DFT results

* the gas-phase reaction BMe2(NC4H8) → BMe2 + NC4H8, NC4H8: pyrrolidino: a collision-limit estimate on ωB97M(2)//PBE0-D3(BJ) (remark: not checked against measurements) log10 k_∞ (s⁻¹), upper bound, 200 °C -37.7, log10 k_∞ (s⁻¹), upper bound, 300 °C -27.5, log10 k_∞ (s⁻¹), upper bound, 400 °C -20.4
* gas-phase reaction SbMe2(vinyl) → SbMe2 + vinyl: a collision-limit estimate on CCSD(T)//PBE0-D3(BJ) (remark: not checked against measurements) log10 k_∞ (s⁻¹), upper bound, 200 °C -12.2, log10 k_∞ (s⁻¹), upper bound, 300 °C -6.8, log10 k_∞ (s⁻¹), upper bound, 400 °C -3.0
* the gas-phase reaction MoCl5(AsH3) → MoCl5 + AsH3: a collision-limit estimate on ωB97M(2)//PBE0-D3(BJ) (remark: not checked against measurements) log10 k_∞ (s⁻¹), upper bound, 200 °C 10.8, log10 k_∞ (s⁻¹), upper bound, 300 °C 11.8, log10 k_∞ (s⁻¹), upper bound, 400 °C 12.5
* gas-phase reaction LaCp2(NMe2) → LaCp2 + NMe2: a collision-limit estimate on ωB97M-V//PBE0-D3(BJ) (remark: not checked against measurements) log10 k_∞ (s⁻¹), upper bound, 200 °C -19.3, log10 k_∞ (s⁻¹), upper bound, 300 °C -12.7, log10 k_∞ (s⁻¹), upper bound, 400 °C -8.0
* gas-phase reaction ZnBr2 → ZnBr + Br: a collision-limit estimate on ωB97M(2)//PBE0-D3(BJ) (remark: not checked against measurements) log10 k_∞ (s⁻¹), upper bound, 200 °C -24.6, log10 k_∞ (s⁻¹), upper bound, 300 °C -17.3, log10 k_∞ (s⁻¹), upper bound, 400 °C -12.2
* gas-phase reaction ScEt3 → ScEt2 + Et: a collision-limit estimate on PBE0-D3(BJ) (remark: not checked against measurements) log10 k_∞ (s⁻¹), upper bound, 200 °C -10.4, log10 k_∞ (s⁻¹), upper bound, 300 °C -5.2, log10 k_∞ (s⁻¹), upper bound, 400 °C -1.6
* gas-phase reaction Rh(acac)3 → Rh(acac)2 + acac, acac: acetylacetonato: a collision-limit estimate on PBE0-D3(BJ) (remark: not checked against measurements) log10 k_∞ (s⁻¹), upper bound, 200 °C -8.3, log10 k_∞ (s⁻¹), upper bound, 300 °C -3.0, log10 k_∞ (s⁻¹), upper bound, 400 °C 0.8
* gas-phase reaction BCl2(NMe2) → BCl2 + NMe2: a collision-limit estimate on CCSD(T)//PBE0-D3(BJ) (remark: not checked against measurements) log10 k_∞ (s⁻¹), upper bound, 200 °C -37.8, log10 k_∞ (s⁻¹), upper bound, 300 °C -27.8, log10 k_∞ (s⁻¹), upper bound, 400 °C -20.7
* gas-phase reaction Si(OMe)3(OSiH3) → Si(OMe)2(OSiH3) + OMe: a collision-limit estimate on r2SCAN-D4//PBE0-D3(BJ) (remark: not checked against measurements) log10 k_∞ (s⁻¹), upper bound, 200 °C -33.5, log10 k_∞ (s⁻¹), upper bound, 300 °C -24.2, log10 k_∞ (s⁻¹), upper bound, 400 °C -17.7
* gas-phase reaction In(nPr)Cl2 → InCl2 + nPr: a collision-limit estimate on CCSD(T)//PBE0-D3(BJ) (remark: not checked against measurements) log10 k_∞ (s⁻¹), upper bound, 200 °C -8.7, log10 k_∞ (s⁻¹), upper bound, 300 °C -3.7, log10 k_∞ (s⁻¹), upper bound, 400 °C -0.2
* gas-phase reaction Ti(vinyl)(NMe2)3 → Ti(NMe2)3 + vinyl: a collision-limit estimate on ωB97M-V//PBE0-D3(BJ) (remark: not checked against measurements) log10 k_∞ (s⁻¹), upper bound, 200 °C -14.3, log10 k_∞ (s⁻¹), upper bound, 300 °C -8.6, log10 k_∞ (s⁻¹), upper bound, 400 °C -4.5
* gas-phase reaction Li(dmamp) → Li + dmamp, dmamp: 1-dimethylamino-2-methyl-2-propoxo: a collision-limit estimate on PBE0-D3(BJ) (remark: not checked against measurements) log10 k_∞ (s⁻¹), upper bound, 200 °C -24.6, log10 k_∞ (s⁻¹), upper bound, 300 °C -17.3, log10 k_∞ (s⁻¹), upper bound, 400 °C -12.2
* gas-phase reaction TaCl3(NMe2)2 → TaCl3(NMe2) + NMe2: a collision-limit estimate on PBE0-D3(BJ) (remark: not checked against measurements) log10 k_∞ (s⁻¹), upper bound, 200 °C -11.4, log10 k_∞ (s⁻¹), upper bound, 300 °C -6.0, log10 k_∞ (s⁻¹), upper bound, 400 °C -2.2
* the gas-phase reaction Fe(chd)(CO)3 → Fe(chd)(CO)2 + CO, chd: 1,3-cyclohexadiene: a collision-limit estimate on CCSD(T)//PBE0-D3(BJ) (remark: not checked against measurements; a ground state's spin is unsure; a large T1 diagnostic) log10 k_∞ (s⁻¹), upper bound, 200 °C -1.7, log10 k_∞ (s⁻¹), upper bound, 300 °C 1.8, log10 k_∞ (s⁻¹), upper bound, 400 °C 4.3
* the gas-phase reaction AsI3 → AsI2 + I: a collision-limit estimate on CCSD(T)//PBE0-D3(BJ) (remark: not checked against measurements) log10 k_∞ (s⁻¹), upper bound, 200 °C -2.5, log10 k_∞ (s⁻¹), upper bound, 300 °C 0.9, log10 k_∞ (s⁻¹), upper bound, 400 °C 3.3
* the gas-phase reaction Ga(Me-amd)3 → Ga(Me-amd)2 + Me-amd, Me-amd: N,N'-dimethylacetamidinato: a collision-limit estimate on ωB97M-V//PBE0-D3(BJ) (remark: not checked against measurements) log10 k_∞ (s⁻¹), upper bound, 200 °C -19.1, log10 k_∞ (s⁻¹), upper bound, 300 °C -12.1, log10 k_∞ (s⁻¹), upper bound, 400 °C -7.2
* gas-phase reaction GeCl4 → GeCl3 + Cl: a collision-limit estimate on r2SCAN-D4//PBE0-D3(BJ) (remark: not checked against measurements) log10 k_∞ (s⁻¹), upper bound, 200 °C -21.8, log10 k_∞ (s⁻¹), upper bound, 300 °C -14.9, log10 k_∞ (s⁻¹), upper bound, 400 °C -10.1
* gas-phase reaction SiCl3(NSi2H6) → SiCl3 + NSi2H6, NSi2H6: disilylamido: a collision-limit estimate on r2SCAN-D4//PBE0-D3(BJ) (remark: not checked against measurements) log10 k_∞ (s⁻¹), upper bound, 200 °C -28.6, log10 k_∞ (s⁻¹), upper bound, 300 °C -20.1, log10 k_∞ (s⁻¹), upper bound, 400 °C -14.2
* gas-phase reaction SnCl3(NMe2) → SnCl3 + NMe2: a collision-limit estimate on r2SCAN-D4//PBE0-D3(BJ) (remark: not checked against measurements) log10 k_∞ (s⁻¹), upper bound, 200 °C -4.0, log10 k_∞ (s⁻¹), upper bound, 300 °C 0.1, log10 k_∞ (s⁻¹), upper bound, 400 °C 2.9
* the gas-phase reaction Hf(OH)2 → Hf(OH) + OH: a collision-limit estimate on r2SCAN-D4//PBE0-D3(BJ) (remark: not checked against measurements; spin-orbit coupling is treated only roughly) log10 k_∞ (s⁻¹), upper bound, 200 °C -43.0, log10 k_∞ (s⁻¹), upper bound, 300 °C -32.4, log10 k_∞ (s⁻¹), upper bound, 400 °C -25.0
* gas-phase reaction ZrCl4(SMe2) → ZrCl4 + Me2S: a collision-limit estimate on r2SCAN-D4//PBE0-D3(BJ) (remark: not checked against measurements) log10 k_∞ (s⁻¹), upper bound, 200 °C 9.9, log10 k_∞ (s⁻¹), upper bound, 300 °C 11.2, log10 k_∞ (s⁻¹), upper bound, 400 °C 12.2
* the gas-phase reaction AlMe2(NMe2) → AlMe(NMe2) + Me: a collision-limit estimate on ωB97M-V//PBE0-D3(BJ) (remark: not checked against measurements) log10 k_∞ (s⁻¹), upper bound, 200 °C -21.8, log10 k_∞ (s⁻¹), upper bound, 300 °C -14.8, log10 k_∞ (s⁻¹), upper bound, 400 °C -9.9
* gas-phase reaction YI2 → YI + I: a collision-limit estimate on r2SCAN-D4//PBE0-D3(BJ) (remark: not checked against measurements) log10 k_∞ (s⁻¹), upper bound, 200 °C -24.6, log10 k_∞ (s⁻¹), upper bound, 300 °C -17.7, log10 k_∞ (s⁻¹), upper bound, 400 °C -12.9
* the gas-phase reaction RhCp(C4H6) → RhCp + butadiene, C4H6: butadiene: a collision-limit estimate on PBE0-D3(BJ) (remark: not checked against measurements) log10 k_∞ (s⁻¹), upper bound, 200 °C -15.5, log10 k_∞ (s⁻¹), upper bound, 300 °C -9.2, log10 k_∞ (s⁻¹), upper bound, 400 °C -4.9
* gas-phase reaction GaMe2I → GaMeI + Me: a collision-limit estimate on r2SCAN-D4//PBE0-D3(BJ) (remark: not checked against measurements) log10 k_∞ (s⁻¹), upper bound, 200 °C -12.7, log10 k_∞ (s⁻¹), upper bound, 300 °C -7.2, log10 k_∞ (s⁻¹), upper bound, 400 °C -3.4
* gas-phase reaction YCl2(NiPr2) → YCl2 + NiPr2: a collision-limit estimate on PBE0-D3(BJ) (remark: not checked against measurements) log10 k_∞ (s⁻¹), upper bound, 200 °C -21.2, log10 k_∞ (s⁻¹), upper bound, 300 °C -14.0, log10 k_∞ (s⁻¹), upper bound, 400 °C -9.0
* gas-phase reaction Lu(OtBu)3 → Lu(OtBu)2 + OtBu: a collision-limit estimate on PBE0-D3(BJ) (remark: not checked against measurements) log10 k_∞ (s⁻¹), upper bound, 200 °C -28.9, log10 k_∞ (s⁻¹), upper bound, 300 °C -20.6, log10 k_∞ (s⁻¹), upper bound, 400 °C -14.7
* gas-phase reaction PMe2(NEt2) → PMe2 + NEt2: a collision-limit estimate on r2SCAN-D4//PBE0-D3(BJ) (remark: not checked against measurements) log10 k_∞ (s⁻¹), upper bound, 200 °C -8.0, log10 k_∞ (s⁻¹), upper bound, 300 °C -3.1, log10 k_∞ (s⁻¹), upper bound, 400 °C 0.3
* gas-phase reaction WF6 → WF5 + F: a collision-limit estimate on ωB97M(2)//PBE0-D3(BJ) (remark: not checked against measurements) log10 k_∞ (s⁻¹), upper bound, 200 °C -34.9, log10 k_∞ (s⁻¹), upper bound, 300 °C -25.5, log10 k_∞ (s⁻¹), upper bound, 400 °C -18.9
* gas-phase reaction Ge(SiMe3)4 → Ge(SiMe3)3 + SiMe3: a collision-limit estimate on ωB97M-V//PBE0-D3(BJ) (remark: not checked against measurements) log10 k_∞ (s⁻¹), upper bound, 200 °C -13.3, log10 k_∞ (s⁻¹), upper bound, 300 °C -7.2, log10 k_∞ (s⁻¹), upper bound, 400 °C -2.9
* gas-phase reaction [ZnMeBr]2 → 2 ZnMeBr: a collision-limit estimate on CCSD(T)//PBE0-D3(BJ) (remark: not checked against measurements) log10 k_∞ (s⁻¹), upper bound, 200 °C 8.9, log10 k_∞ (s⁻¹), upper bound, 300 °C 10.2, log10 k_∞ (s⁻¹), upper bound, 400 °C 11.0
* the gas-phase reaction SiF3(NC4H8) → SiF3 + NC4H8, NC4H8: pyrrolidino: a collision-limit estimate on CCSD(T)//PBE0-D3(BJ) (remark: not checked against measurements) log10 k_∞ (s⁻¹), upper bound, 200 °C -29.5, log10 k_∞ (s⁻¹), upper bound, 300 °C -21.0, log10 k_∞ (s⁻¹), upper bound, 400 °C -15.0